Computed values

With r2SCAN+rVV10, we obtain for zinc blende AlN with Ca on 12.5% of the cation sites and Si on 12.5% of the cation sites (stress-free, one quasi-random Al36Ca6Si6N48 cell) an effective coordination number (ECN) of N of 3.5 and a mean bond length around N of 1.880 Å. Calculations on Mg/Ge co-substituted wurtzite AlN with cation-site fractions of 12.5% Mg and 12.5% Ge (stress-free, one quasi-random Al36Mg6Ge6N48 cell) with r2SCAN+rVV10 yield an effective coordination number (ECN) of N of 3.9 and a mean bond length around N of 1.898 Å. Calculations on Ca/V co-substituted wurtzite AlN with cation-site fractions of 16.7% Ca and 8.33% V (stress-free, one quasi-random Al36Ca8V4N48 cell) with r2SCAN+rVV10 yield an effective coordination number (ECN) of N of 3.5 and a mean bond length around N of 1.901 Å. With r2SCAN+rVV10, we obtain for wurtzite AlN with Ca on 16.7% of the cation sites and Ti on 16.7% of the cation sites ((0001) film at -3% biaxial strain, one quasi-random Al32Ca8Ti8N48 cell) an effective coordination number (ECN) of N of 3.5 and a mean bond length around N of 1.896 Å. Calculations on layered hexagonal (held flat) GaN with Zn on 16.7% of the cation sites and Si on 16.7% of the cation sites (stress-free, one quasi-random Ga32Zn8Si8N48 cell) with r2SCAN+rVV10 yield an effective coordination number (ECN) of N of 3.4 and a mean bond length around N of 1.906 Å. Calculations on layered hexagonal phase of Al₀.₈₃Sc₀.₁₇N with a lutetium cation fraction of 4.17%, constrained to stay flat (stress-free, one quasi-random Al38Sc8Lu2N48 cell) with r2SCAN+rVV10 yield an effective coordination number (ECN) of N of 4.5 and a mean bond length around N of 1.990 Å. With r2SCAN+rVV10, we obtain for Ti-doped rocksalt Al₀.₇₅Sc₀.₂₅N with Ti on 12.5% of cation sites and charge-compensating cation vacancies on 4.17% (stress-free, one quasi-random Al28Sc12Ti6N48 cell) an effective coordination number (ECN) of N of 5.5 and a mean bond length around N of 2.078 Å. With r2SCAN+rVV10, we obtain for rock salt Al0.75Sc0.25N with Zr on 12.5% of the cation sites and compensating vacancies on 4.17% of the cation sites (stress-free, one quasi-random Al28Sc12Zr6N48 cell) an effective coordination number (ECN) of N of 5.4 and a mean bond length around N of 2.105 Å. Calculations on NaCl-type Al₀.₆₇Sc₀.₃₃N with Lu substituting 12.5% of the cations (stress-free, one quasi-random Al26Sc16Lu6N48 cell) with r2SCAN+rVV10 yield an effective coordination number (ECN) of N of 5.7 and a mean bond length around N of 2.136 Å. Calculations on wurtzite-structure Al₀.₆₇Sc₀.₃₃N with 16.7% of its cation sites occupied by Ga ((0001) film at -1% biaxial strain, one quasi-random Al24Sc16Ga8N48 cell) with r2SCAN+rVV10 yield an effective coordination number (ECN) of N of 3.8 and a mean bond length around N of 1.948 Å. With r2SCAN+rVV10, we obtain for layered hexagonal (held flat) Al0.67Sc0.33N with Ca on 8.33% of the cation sites and O on 8.33% of the anion sites (stress-free, one quasi-random Al28Sc16Ca4N44O4 cell) an effective coordination number (ECN) of N of 4.4, a mean bond length around N of 2.026 Å, an effective coordination number (ECN) of O of 3.7 and a mean bond length around O of 2.055 Å. Calculations on Hf-doped layered hexagonal Al₀.₆₇Sc₀.₃₃N with charge-compensating cation vacancies (Hf on 18.8%, vacancies on 6.25% of cation sites), layers held flat (stress-free, one quasi-random Al20Sc16Hf9N48 cell) with r2SCAN+rVV10 yield an effective coordination number (ECN) of N of 4.2 and a mean bond length around N of 2.048 Å.